Simulation summary

Ag2SiSSe2 [Cmc21] was studied in mBEEF, where its median photon energy hν for optical transitions equals 5.411 eV.
Within evGW@r2SCAN, SnGeSe4 [I-4, No. 82] (1/1 superlattice) is found to have a median photon energy hν for optical transitions of 6.144 eV.